Relaxed structures from a DFT study of Pd on Ge's site at the 90° Shockley partial in Ge (Fd-3m)

They can include metastable forms and reference structures, such as a clean host or a free molecule. Learned potentials proposed many of the starting structures, and made any amorphous part.

The defect in the dipole's cell (Ge575Pd, charge +2), relaxed in r2SCAN:
576
Lattice="19.6782 -19.7375 0.0104 21.9969 19.7375 -0.0297 0 0 16.0607" pbc="T T T"
Ge 20.494 -16.858 0.023
Ge 22.779 -16.023 0.018
Ge 15.705 -13.594 0.021
Ge 22.683 -13.561 0.011
Ge 18.029 -12.759 0.018
Ge 24.964 -12.699 0.005
Ge 11.008 -10.303 0.02
Ge 18.006 -10.285 0.011
Ge 24.937 -10.254 0
Ge 20.329 -9.462 0.006
Ge 20.367 -6.993 0.006
Ge 15.73 -6.163 0.003
Ge 22.691 -6.168 -0.003
Ge 29.563 -6.205 -0.001
Ge 8.617 -6.146 0.012
Ge 29.587 -3.768 -0.006
Ge 8.532 -3.668 0.002
Ge 15.834 -3.692 0.003
Ge 22.806 -3.701 -0.001
Ge 36.275 -3.698 0.029
Ge 3.831 -2.879 0.028
Ge 18.206 -2.88 -0.001
Ge 38.218 -0.451 0.035
Ge 18.526 -0.426 0.007
Ge 1.124 0.412 0.045
Ge 35.461 2.783 0.034
Ge 7.672 2.92 -0.003
Ge 21.157 2.873 -0.003
Ge 14.36 3.02 0.015
Ge 30.634 3.573 0.027
Ge 23.504 3.699 -0.008
Ge 37.79 3.662 0.009
Ge 16.662 3.767 0.001
Ge 30.655 6.078 0.011
Ge 16.722 6.205 0.004
Ge 23.616 6.164 -0.003
Ge 33 6.927 -0.003
Ge 19.026 7.013 -0.004
Ge 25.957 6.972 -0.004
Ge 25.988 9.444 -0.002
Ge 19.047 9.466 0.003
Ge 14.457 10.268 0.021
Ge 21.354 10.283 -0.005
Ge 28.321 10.258 0.009
Ge 21.316 12.743 -0.003
Ge 28.294 12.738 -0.001
Ge 16.694 13.571 0.014
Ge 23.624 13.562 -0.005
Ge 23.522 16.026 -0.003
Ge 18.884 16.837 0.007
Ge 31.881 -2.992 0.088
Ge 3.49 -0.414 0.09
Ge 7.952 0.449 0.077
Ge 14.424 12.707 0.052
Ge 13.927 0.642 0.274
Ge 32.568 -0.683 0.457
Ge 11.606 0.649 1.306
Ge 11.043 3.003 1.841
Ge 12.199 -6.086 1.945
Ge 12.236 -3.581 1.877
Ge 28.903 -0.465 1.924
Pd 34.563 -0.453 1.887
Ge 24.354 0.403 1.922
Ge 8.719 7.075 1.936
Ge 17.032 -16.868 2.034
Ge 19.328 -16.024 2.03
Ge 19.22 -13.565 2.022
Ge 26.123 -13.519 1.997
Ge 14.499 -12.8 2.029
Ge 21.525 -12.738 2.015
Ge 14.5 -10.302 2.014
Ge 21.493 -10.276 2.011
Ge 28.382 -10.234 1.978
Ge 16.836 -9.468 2.021
Ge 30.7 -9.471 1.996
Ge 9.841 -9.441 2.028
Ge 23.797 -9.442 2.008
Ge 16.873 -6.986 2.022
Ge 23.831 -6.985 2.006
Ge 30.695 -7.043 2
Ge 9.847 -6.93 2.015
Ge 19.216 -6.172 2.014
Ge 26.142 -6.17 1.993
Ge 5.036 -3.688 2.04
Ge 19.328 -3.702 2.018
Ge 26.243 -3.712 1.994
Ge 21.676 -2.875 2.002
Ge 28.561 -2.918 2.02
Ge 7.359 -2.828 2.046
Ge 14.679 -2.818 1.987
Ge 21.978 -0.418 1.983
Ge 17.492 0.423 2.035
Ge 39.351 0.406 2.017
Ge 4.262 2.89 2.018
Ge 17.72 2.882 2.013
Ge 24.668 2.86 1.986
Ge 34.179 3.533 2.038
Ge 27.062 3.641 1.975
Ge 20.041 3.707 2.005
Ge 6.51 3.771 1.981
Ge 13.273 3.9 1.995
Ge 27.135 6.125 1.991
Ge 34.16 6.053 2.009
Ge 20.148 6.168 2.005
Ge 13.298 6.306 2.008
Ge 29.496 6.917 2.032
Ge 15.609 7.04 2.011
Ge 22.469 6.993 2.001
Ge 29.511 9.423 2.014
Ge 15.61 9.471 2.022
Ge 22.504 9.458 2.006
Ge 17.9 10.295 2.007
Ge 24.826 10.278 2.002
Ge 17.861 12.748 2.008
Ge 24.799 12.748 2.005
Ge 20.157 13.559 2.007
Ge 27.121 13.578 2.006
Ge 20.049 16.009 2.009
Ge 22.332 16.846 2.002
Ge 22.005 19.308 2.006
Ge 32.987 -6.218 2.09
Ge 32.939 -3.764 2.14
Ge 35.185 -2.818 2.061
Ge 15.178 -0.386 2.084
Ge 4.669 0.434 2.095
Ge 31.745 2.738 2.093
Ge 7.083 -0.356 2.2
Ge 31.265 0.29 2.353
Ge 11.742 -0.357 3.609
Ge 35.877 0.229 3.826
Ge 11.132 -2.767 3.911
Ge 27.716 0.374 3.89
Ge 9.889 3.855 3.862
Ge 9.872 6.281 3.921
Ge 20.503 -16.853 4.038
Ge 22.785 -16.015 4.035
Ge 15.716 -13.602 4.029
Ge 22.681 -13.56 4.023
Ge 18.036 -12.762 4.028
Ge 24.971 -12.731 4.014
Ge 11.005 -10.305 4.033
Ge 18.012 -10.291 4.023
Ge 24.933 -10.283 4.011
Ge 20.334 -9.465 4.018
Ge 27.227 -9.467 3.992
Ge 13.333 -9.433 4.012
Ge 20.372 -6.999 4.016
Ge 27.231 -7.038 4.002
Ge 13.35 -6.928 3.988
Ge 29.541 -6.307 4.006
Ge 22.692 -6.167 4.01
Ge 8.686 -6.058 4.033
Ge 15.711 -6.134 4.026
Ge 29.56 -3.904 4.019
Ge 15.788 -3.652 4.034
Ge 22.805 -3.705 4.006
Ge 36.322 -3.719 4.04
Ge 8.673 -3.535 4.026
Ge 3.805 -2.886 4.037
Ge 18.182 -2.865 4.025
Ge 25.129 -2.884 3.994
Ge 3.47 -0.42 4.042
Ge 25.387 -0.427 3.959
Ge 38.259 -0.438 4.026
Ge 1.14 0.419 4.024
Ge 20.874 0.415 4.023
Ge 35.497 2.732 3.996
Ge 28.181 2.81 4.018
Ge 14.294 2.909 3.98
Ge 21.169 2.873 4.009
Ge 7.621 3.02 4.015
Ge 16.606 3.713 4.014
Ge 23.518 3.695 3.992
Ge 37.798 3.658 4.002
Ge 16.699 6.169 4.017
Ge 23.627 6.166 4.003
Ge 32.996 6.924 4.017
Ge 19.007 6.99 4.009
Ge 25.971 6.977 3.994
Ge 12.161 7.078 4.011
Ge 19.037 9.447 4.01
Ge 12.153 9.5 4.016
Ge 26.007 9.459 4.004
Ge 14.465 10.264 4.031
Ge 21.344 10.27 4.013
Ge 28.345 10.292 4.012
Ge 21.31 12.73 4.014
Ge 28.342 12.791 4.008
Ge 16.716 13.559 4.016
Ge 23.614 13.554 4.011
Ge 23.505 16.015 4.009
Ge 18.919 16.844 4.026
Ge 18.503 -0.41 4.082
Ge 14.036 0.446 4.063
Ge 30.624 3.558 4.12
Ge 30.649 6.068 4.071
Ge 14.448 12.694 4.063
Ge 31.786 -3.013 4.181
Ge 8.049 0.631 4.302
Ge 31.277 -0.658 4.699
Ge 10.359 0.638 5.343
Ge 28.941 -0.631 5.726
Ge 10.923 2.982 5.871
Ge 17.021 -16.866 6.049
Ge 19.321 -16.028 6.046
Ge 19.218 -13.566 6.039
Ge 26.118 -13.508 6.037
Ge 14.549 -12.749 6.032
Ge 21.523 -12.743 6.033
Ge 14.522 -10.269 6.016
Ge 21.486 -10.282 6.029
Ge 28.382 -10.255 5.997
Ge 16.854 -9.452 6.026
Ge 23.79 -9.457 6.017
Ge 30.684 -9.457 6.032
Ge 9.837 -9.444 6.039
Ge 16.887 -6.981 6.022
Ge 23.814 -7.004 6.02
Ge 30.682 -7.035 6.037
Ge 9.844 -6.939 6.037
Ge 19.227 -6.17 6.021
Ge 26.12 -6.2 6.008
Ge 12.192 -6.093 6.011
Ge 26.185 -3.759 6.012
Ge 5.019 -3.708 6.034
Ge 19.342 -3.705 6.02
Ge 12.221 -3.59 5.986
Ge 28.486 -3.008 5.994
Ge 21.688 -2.874 6.013
Ge 35.185 -2.903 6.05
Ge 7.324 -2.822 6.024
Ge 21.995 -0.418 6.019
Ge 34.96 -0.43 5.97
Ge 24.332 0.419 5.985
Ge 39.407 0.416 6.008
Ge 4.265 2.901 6.032
Ge 17.706 2.874 6.024
Ge 24.643 2.876 6.011
Ge 34.323 3.642 6.018
Ge 13.233 3.745 5.996
Ge 20.037 3.699 6.012
Ge 27.016 3.682 6.001
Ge 6.519 3.791 6.044
Ge 34.231 6.125 6.012
Ge 13.267 6.192 6.003
Ge 20.145 6.165 6.017
Ge 27.115 6.154 6.013
Ge 8.73 7.047 5.955
Ge 15.573 6.997 6.022
Ge 22.471 6.982 6.011
Ge 29.469 6.957 6.042
Ge 15.593 9.441 6.038
Ge 22.504 9.448 6.017
Ge 29.5 9.448 6.026
Ge 17.893 10.264 6.015
Ge 24.826 10.264 6.013
Ge 17.869 12.714 6.016
Ge 24.795 12.735 6.014
Ge 20.159 13.552 6.025
Ge 27.114 13.561 6.014
Ge 20.067 16.008 6.029
Ge 22.35 16.849 6.025
Ge 22.071 19.321 6.021
Ge 32.982 -6.257 6.081
Ge 32.968 -3.836 6.132
Ge 14.633 -2.816 6.066
Ge 6.803 -0.383 6.131
Ge 4.499 0.43 6.077
Ge 17.321 0.428 6.091
Ge 31.995 2.793 6.122
Ge 14.896 -0.348 6.202
Ge 32.662 0.388 6.401
Ge 10.225 -0.391 7.624
Ge 27.936 0.348 7.816
Ge 10.855 -2.803 7.919
Ge 25.517 -0.429 7.939
Ge 9.888 3.839 7.912
Ge 22.786 -16.018 8.05
Ge 15.73 -13.566 8.048
Ge 22.688 -13.556 8.041
Ge 18.047 -12.739 8.047
Ge 24.969 -12.694 8.035
Ge 11.008 -10.302 8.045
Ge 18.015 -10.27 8.041
Ge 24.942 -10.247 8.03
Ge 13.342 -9.458 8.025
Ge 20.336 -9.452 8.036
Ge 27.245 -9.433 8.003
Ge 13.376 -6.969 8.002
Ge 20.369 -6.987 8.035
Ge 27.267 -6.989 8.017
Ge 15.729 -6.162 8.031
Ge 22.692 -6.164 8.027
Ge 29.574 -6.189 8.035
Ge 8.616 -6.145 8.043
Ge 36.325 -3.794 8.026
Ge 8.53 -3.667 8.034
Ge 15.833 -3.691 8.032
Ge 22.802 -3.698 8.028
Ge 29.612 -3.742 8.039
Ge 18.205 -2.879 8.027
Ge 25.132 -2.876 8.013
Ge 18.526 -0.425 8.034
Ge 38.355 -0.435 8.022
Ge 20.86 0.418 8.007
Ge 36.055 0.383 7.963
Ge 28.209 2.814 7.973
Ge 35.524 2.815 8.043
Ge 7.669 2.918 8.028
Ge 21.155 2.875 8.026
Ge 14.36 3.02 8.044
Ge 30.622 3.583 8.048
Ge 23.502 3.699 8.018
Ge 37.825 3.705 8.035
Ge 16.662 3.767 8.028
Ge 30.65 6.086 8.035
Ge 16.722 6.205 8.031
Ge 23.614 6.165 8.025
Ge 9.862 6.263 7.965
Ge 32.999 6.927 8.015
Ge 12.162 7.037 8.006
Ge 19.027 7.013 8.024
Ge 25.955 6.972 8.023
Ge 25.986 9.445 8.028
Ge 12.157 9.458 8.011
Ge 19.048 9.465 8.03
Ge 14.458 10.256 8.047
Ge 21.357 10.278 8.026
Ge 28.319 10.26 8.036
Ge 21.322 12.737 8.031
Ge 28.292 12.74 8.028
Ge 16.723 13.511 8.021
Ge 23.628 13.56 8.027
Ge 23.529 16.024 8.031
Ge 18.9 16.833 8.029
Ge 20.503 -16.853 8.056
Ge 3.838 -2.88 8.061
Ge 3.508 -0.413 8.13
Ge 1.156 0.418 8.091
Ge 7.945 0.447 8.109
Ge 14.434 12.688 8.079
Ge 31.922 -2.983 8.165
Ge 13.928 0.641 8.304
Ge 32.492 -0.639 8.674
Ge 11.606 0.647 9.335
Ge 34.786 -0.634 9.758
Ge 12.236 -3.58 9.908
Ge 28.79 -0.445 9.949
Ge 11.043 3 9.871
Ge 26.117 -13.525 10.029
Ge 21.529 -12.735 10.046
Ge 14.497 -10.301 10.043
Ge 21.494 -10.273 10.041
Ge 28.372 -10.248 10.008
Ge 30.687 -9.495 10.025
Ge 23.797 -9.441 10.038
Ge 30.679 -7.076 10.028
Ge 23.828 -6.985 10.035
Ge 9.847 -6.931 10.045
Ge 19.214 -6.172 10.044
Ge 26.137 -6.17 10.023
Ge 12.2 -6.086 9.976
Ge 19.324 -3.702 10.047
Ge 26.233 -3.713 10.024
Ge 35.217 -3.018 10.046
Ge 21.67 -2.875 10.031
Ge 14.68 -2.817 10.018
Ge 21.967 -0.416 10.012
Ge 24.337 0.406 9.951
Ge 39.379 0.42 10.049
Ge 17.721 2.884 10.043
Ge 24.659 2.862 10.015
Ge 34.166 3.532 10.03
Ge 27.05 3.646 10.004
Ge 20.041 3.71 10.036
Ge 6.507 3.766 10.014
Ge 13.274 3.897 10.025
Ge 27.131 6.13 10.02
Ge 34.154 6.052 10.024
Ge 20.146 6.173 10.038
Ge 13.299 6.302 10.037
Ge 15.61 7.034 10.04
Ge 22.469 6.991 10.034
Ge 8.713 7.065 9.966
Ge 29.508 9.429 10.04
Ge 22.503 9.457 10.039
Ge 17.905 10.283 10.04
Ge 24.825 10.276 10.035
Ge 17.867 12.728 10.043
Ge 24.798 12.747 10.04
Ge 20.158 13.555 10.038
Ge 27.12 13.577 10.04
Ge 20.051 16.008 10.036
Ge 22.335 16.846 10.034
Ge 22.022 19.311 10.049
Ge 17.04 -16.855 10.063
Ge 19.336 -16.018 10.063
Ge 19.225 -13.557 10.052
Ge 14.499 -12.798 10.052
Ge 16.834 -9.466 10.05
Ge 9.841 -9.442 10.056
Ge 16.871 -6.986 10.052
Ge 32.969 -6.283 10.12
Ge 5.035 -3.689 10.076
Ge 28.544 -2.91 10.052
Ge 7.359 -2.829 10.081
Ge 15.181 -0.385 10.114
Ge 4.666 0.432 10.141
Ge 17.496 0.424 10.066
Ge 31.705 2.763 10.123
Ge 4.259 2.887 10.053
Ge 29.49 6.927 10.055
Ge 15.613 9.461 10.05
Ge 32.952 -3.862 10.171
Ge 7.081 -0.356 10.239
Ge 31.081 0.354 10.377
Ge 11.744 -0.357 11.638
Ge 35.768 0.36 11.836
Ge 11.134 -2.767 11.943
Ge 27.659 0.381 11.939
Ge 9.89 3.851 11.893
Ge 24.968 -12.734 12.046
Ge 24.929 -10.285 12.042
Ge 20.334 -9.464 12.048
Ge 27.223 -9.471 12.022
Ge 13.333 -9.434 12.042
Ge 20.37 -6.998 12.046
Ge 27.226 -7.041 12.031
Ge 13.35 -6.928 12.019
Ge 29.536 -6.312 12.029
Ge 22.688 -6.168 12.04
Ge 29.562 -3.907 12.036
Ge 22.797 -3.706 12.035
Ge 25.116 -2.884 12.023
Ge 25.348 -0.424 11.998
Ge 38.168 -0.439 11.984
Ge 28.159 2.815 12.05
Ge 35.48 2.824 12.01
Ge 14.295 2.909 12.011
Ge 21.169 2.875 12.041
Ge 7.622 3.018 12.047
Ge 16.607 3.714 12.046
Ge 23.518 3.695 12.027
Ge 37.801 3.684 12.027
Ge 23.627 6.166 12.036
Ge 9.869 6.276 11.951
Ge 32.995 6.919 12.043
Ge 19.007 6.994 12.046
Ge 25.972 6.976 12.028
Ge 12.159 7.07 12.041
Ge 12.15 9.488 12.045
Ge 26.007 9.459 12.036
Ge 21.342 10.272 12.047
Ge 28.346 10.291 12.044
Ge 21.304 12.733 12.05
Ge 28.343 12.789 12.04
Ge 23.61 13.554 12.045
Ge 23.498 16.017 12.045
Ge 18.893 16.846 12.038
Ge 20.497 -16.854 12.074
Ge 22.782 -16.018 12.069
Ge 15.719 -13.585 12.056
Ge 22.677 -13.562 12.056
Ge 18.038 -12.754 12.057
Ge 11.006 -10.308 12.061
Ge 18.013 -10.285 12.052
Ge 8.687 -6.06 12.065
Ge 15.711 -6.134 12.058
Ge 36.322 -3.767 12.083
Ge 15.789 -3.651 12.065
Ge 8.675 -3.537 12.058
Ge 3.801 -2.887 12.073
Ge 18.182 -2.864 12.057
Ge 3.456 -0.422 12.09
Ge 18.505 -0.409 12.115
Ge 1.118 0.416 12.081
Ge 14.038 0.446 12.094
Ge 20.877 0.416 12.059
Ge 30.593 3.591 12.145
Ge 30.638 6.089 12.096
Ge 16.699 6.169 12.05
Ge 19.033 9.452 12.052
Ge 14.466 10.241 12.063
Ge 14.448 12.66 12.092
Ge 16.716 13.529 12.058
Ge 31.795 -3.02 12.183
Ge 8.052 0.629 12.336
Ge 31.211 -0.665 12.648
Ge 10.364 0.638 13.375
Ge 28.917 -0.653 13.74
Ge 34.855 -0.433 13.928
Ge 10.925 2.982 13.902
Ge 14.521 -10.27 14.049
Ge 28.378 -10.26 14.026
Ge 23.783 -9.464 14.048
Ge 23.807 -7.012 14.049
Ge 26.112 -6.209 14.037
Ge 12.193 -6.094 14.043
Ge 26.171 -3.77 14.035
Ge 12.223 -3.59 14.017
Ge 28.47 -3.028 14.011
Ge 21.688 -2.875 14.046
Ge 24.332 0.418 14.038
Ge 39.265 0.396 14.037
Ge 24.643 2.874 14.047
Ge 13.235 3.745 14.028
Ge 20.038 3.698 14.045
Ge 27.014 3.681 14.043
Ge 13.267 6.192 14.036
Ge 27.117 6.153 14.048
Ge 8.727 7.043 13.984
Ge 22.471 6.982 14.043
Ge 22.503 9.449 14.049
Ge 24.827 10.264 14.045
Ge 24.794 12.735 14.046
Ge 27.114 13.56 14.046
Ge 16.992 -16.872 14.078
Ge 19.302 -16.04 14.078
Ge 19.206 -13.576 14.07
Ge 26.116 -13.511 14.068
Ge 14.544 -12.751 14.063
Ge 21.513 -12.752 14.065
Ge 21.48 -10.29 14.059
Ge 16.853 -9.453 14.058
Ge 30.679 -9.465 14.058
Ge 9.84 -9.448 14.071
Ge 16.886 -6.982 14.054
Ge 30.674 -7.045 14.06
Ge 9.846 -6.942 14.068
Ge 32.975 -6.276 14.097
Ge 19.227 -6.171 14.053
Ge 32.947 -3.862 14.143
Ge 5.019 -3.709 14.066
Ge 19.342 -3.706 14.053
Ge 35.149 -2.898 14.053
Ge 7.324 -2.823 14.055
Ge 14.634 -2.816 14.098
Ge 21.994 -0.42 14.061
Ge 4.502 0.429 14.111
Ge 17.322 0.428 14.124
Ge 31.966 2.82 14.119
Ge 4.265 2.899 14.064
Ge 17.707 2.875 14.057
Ge 34.298 3.653 14.056
Ge 6.519 3.789 14.075
Ge 34.224 6.133 14.051
Ge 20.146 6.164 14.05
Ge 15.574 6.996 14.058
Ge 29.47 6.958 14.08
Ge 15.591 9.439 14.075
Ge 29.501 9.448 14.061
Ge 17.887 10.275 14.063
Ge 17.852 12.73 14.071
Ge 20.144 13.562 14.055
Ge 20.043 16.022 14.055
Ge 22.33 16.852 14.057
Ge 21.984 19.316 14.055
Ge 6.805 -0.383 14.164
Ge 14.896 -0.348 14.233
Ge 32.563 0.41 14.314
Ge 10.23 -0.39 15.654
Ge 10.856 -2.804 15.949
Ge 27.985 0.332 15.863
Ge 9.891 3.842 15.942
Ge 27.239 -9.441 16.032
Ge 13.377 -6.97 16.034
Ge 27.258 -7.001 16.046
Ge 25.139 -2.879 16.044
Ge 25.548 -0.434 15.98
Ge 35.836 0.29 16.031
Ge 20.86 0.416 16.044
Ge 28.223 2.804 16.007
Ge 9.863 6.266 15.995
Ge 12.163 7.042 16.037
Ge 12.157 9.466 16.043
Ge 13.343 -9.46 16.059
